Computed values

## Ta$_2$S$_3$ in P6$_3$22, hexagonal, Hf substituting for Ta (Hf$_{Ta}$) (site 1 of 3), 1 in 24
r2SCAN+SOC results
density of states within about 0.4 eV of the Fermi energy: 0.437 states/eV per atom